Task: estimate the r2SCAN result for TiGe2O6 (C2/c).
Answer: hole effective mass along the b axis 2.0 m_0, c-axis hole effective mass 2.6 m_0 and hole effective mass perpendicular to the bc plane 22 m_0